We ran revPBE on AgCu3Pd2Sn2 [R3m] and found that its calculated energy band gap is 0.00 eV. We ran r²SCAN on Ni2CdLiF7 [Imma, #74] and found that its net spin moment is 0.00 Bohr magnetons per atom. When Rh3Ge2Se2 [R-3m, #166] is calculated with SevenNet-l3i5 (machine-learned potential), the cell volume per atom is 17.0 A^3/atom. We ran PBE on NiCu2Zn [P4/mmm] (-1.5% uniaxial strain along [001]) and found that its minimum optical phonon frequency ω_min at the Γ point (imaginary modes negative) is 159.9 cm⁻¹. When half-Heusler ScAuSn [F-43m] is calculated with rev-vdW-DF2, the ν (Hill average) is 0.287, the vL (polycrystal) is 4.189 km s⁻¹, the polycrystalline shear wave velocity is 2.288 km s⁻¹ and the ΘD (elastic) is 267.7 K. We ran PBEsol on Zn4Ca3Sb4 [Immm, #71] and found that its cell volume per atom is 23.7 A^3/atom. When SrNi4Ga8 [I4/mmm] is calculated with PBE, the calculated k-mesh bandgap (can be wider than the actual bandgap, values under 0.1 eV given as 0) is 0.00 eV. We ran MACE-MPA-0 (machine-learned potential) on HfNbN2 [Pmmn] (remark: without LO-TO splitting) and found that its ω_max(Γ) is 612 cm⁻¹.